{"compound": "Pb₃SnSe₄", "space_group": "P4/mmm, no. 123", "method": "HISS", "theoretical energy gap [eV]": 0.32}
{"compound": "ordered Si₀.₅Sn₀.₅", "space_group": "P3m1, no. 156", "system": "neutral V_Si (site 1 of 4), 32-site supercell, μ_Sn at the Sn-rich limit", "method": "DFT-PBEsol", "formation energy E_f [eV]": 1.50}
{"compound": "YRh₂B₂C (100)", "space_group": "I4/mmm, no. 139", "system": "3.7 Å slab", "method": "DFT-r2SCAN", "work function φ [eV]": 4.15}
{"compound": "Pt₃Ni", "space_group": "P-6m2, no. 187", "system": "neutral V_Ni, cell size N_atoms = 36", "method": "DFT-r2SCAN", "remark": "doubtful: the run may have ended in a false, metastable or unconverged electronic or spin state", "density of states N(E) averaged over approximately E_F ± 0.4 eV [states/eV per atom]": 1.109, "electron spin polarization in an energy window around E_F [%]": -36.51, "M_tot per cell [μ_B]": 15.89, "highest spin magnetic moment among all atomic sites [μ_B]": 1.136}
{"compound": "Co₃Ni₅", "space_group": "Pmm2, no. 25", "system": "neutral Co_Ni (site 4 of 5), cell size N_atoms = 32", "method": "MGGAC", "density of states N(E) averaged over approximately E_F ± 0.4 eV [states/eV per atom]": 0.936, "electron spin polarization in an energy window around E_F [%]": -71.75, "M_tot per cell [μ_B]": 37.96, "highest spin magnetic moment among all atomic sites [μ_B]": 2.017}
{"compound": "MgLaZn2In", "space_group": "I-4m2", "system": "neutral La-on-In antisite, 25-atom cell, from the pure elements", "method": "optB88-vdW", "remark": "doubtful: it includes the strain energy of another functional's geometry", "formation energy E_f [eV]": 1.69}
{"compound": "Ru₂PtAl₃", "system": "(101)-oriented film, slab thickness ca. 11 Å, Miller indices {310} in the underlying cubic lattice, Ge substitution at the outermost Al positions", "method": "DFT-PBEsol", "density of states N(E) averaged over approximately E_F ± 0.2 eV [states/eV per atom]": 0.591}
{"compound": "Nb₇Mo₅", "space_group": "Cmmm, no. 65", "system": "neutral Nᵢ, cell size N_atoms = 24", "method": "r²SCAN+rVV10", "density of states N(E) averaged over approximately E_F ± 0.4 eV [states/eV per atom]": 0.635}
{"compound": "Sc2As", "space_group": "P4/nmm", "system": "(001) surface, 14.8 Å film", "method": "DFT-r2SCAN", "work function φ [eV]": 2.51}
{"compound": "PdNiCu", "space_group": "I4mm", "method": "MACE-MPA-0 (machine-learned potential)", "lowest ω_opt(Γ) (< 0 if imaginary) [cm-1]": 133.2}
{"compound": "Cu3AsS4", "space_group": "Pmn21", "system": "Bi substituting for As, 1 in 4", "method": "DFT-PBEsol", "density of states N(E) averaged over approximately E_F ± 0.4 eV [states/eV per atom]": 0.379}
{"compound": "scandium dioxide (ScO₂)", "space_group": "C2/m, no. 12", "system": "P_O (next to 4 Sc), 1/16 substitution", "method": "GW (G₀W₀@r²SCAN)", "theoretical widest gap in the density of states around E_F [eV]": 2.213, "theoretical gap between the highest occupied and lowest unoccupied levels [eV]": 2.213}
{"compound": "ordered W₁.₅Mo₁.₅Al", "space_group": "R32, no. 155", "method": "PET-MAD-S 1.6 (machine-learned potential)", "remark": "without LO-TO splitting", "maximum zone-center phonon frequency (no LO-TO splitting) [cm-1]": 345}
{"compound": "ordered Hg₀.₅Zn₀.₅Se (010)", "space_group": "Cm, no. 8", "system": "10.3 Å slab", "method": "HISS", "theoretical energy gap [eV]": 2.03}
{"compound": "CdSnGePAs", "space_group": "P1", "system": "Te substituting for As, 1 in 7", "method": "DFT-r2SCAN", "cell parameter a [Å]": 3.901, "b-axis lattice constant [Å]": 5.160, "cell length c [Å]": 6.634, "mean distance between the dopant and its 4 nearest neighbours [Å]": 2.871, "ΔV/V (per-atom volumes) [%]": 1.741}
{"compound": "LaCuRhGe₂ (100)", "space_group": "I-4m2, no. 119", "system": "4.2 Å slab", "method": "DFT-r2SCAN", "γ_surf [J m-2]": 1.19}